MACE-MPA-0 (machine-learned potential) gives Ag5SbS4 [C2/m] (+1% uniaxial strain along [100]) a total energy per atom referenced to zero strain of 0.180 meV atom⁻¹ and a longitudinal stress in uniaxial tension (+) or compression (−) of 0.281 GPa.